DFT results

crystal, symmetry, method, mixing enthalpy with respect to Cm Sn3Ge3Si4 and Cm Pb3Ge3Si4 [meV per atom]
SnPb5Ge6Si8, Pm, DFT (PBE), 0.349